Crystal; Space group; Case; Theory; Lowest optical phonon at the zone centre (negative if imaginary) [cm⁻¹]
wurtzite gallium arsenide; -; -; GGA-PBEsol; 55.91
Al3P2As; #156; +2.25% isotropic strain within the (10-10) plane; GGA-PBEsol; 76.38
WMo3N4; P-6m2; -; PET-OMat-S (machine-learned potential); 58.04
CdZnSnO4; Pmma; -; MACE-MPA-0 (machine-learned potential); 50.17
Mn3Co3AsP2; #189; -; PET-OMat-S (machine-learned potential); 127.8
RbHgBr3; #221; -; GGA-PBE; 11.95
KLiAu2S2; Amm2; +0.8% biaxial strain in the (001) plane; r2SCAN+D3(BJ)-ATM; -163.6
rock-salt SnSb; Fm-3m; +1% uniaxial strain along [001], other dimensions held; GGA-PBEsol; 68.22
PdCo5GeSi5; #25; -; MACE-MPA-0 (machine-learned potential); 63.44
InGaAlP3; #156; -; GFN1-xTB (tight binding); 33.58
Pb2HfTiO6; #99; -; SevenNet-0 (machine-learned potential); 35.88
MgZn2N2; #164; -; PET-OMAD-S (machine-learned potential); 145.4
Al2AsSb; P4/mmm; at 1 GPa; PET-OMAD-S (machine-learned potential); -64.90
LiCoOSe; R3m; at 4.5 GPa; GGA-PBEsol; 198.7
MgZn3O4; #156; +2.4% biaxial strain parallel to (11-20), zero out-of-plane strain; GGA-PBEsol; 72.18
GaAl2Sb3; #156; uniaxially strained by +2.4% along [0001]; GGA-PBE; 44.65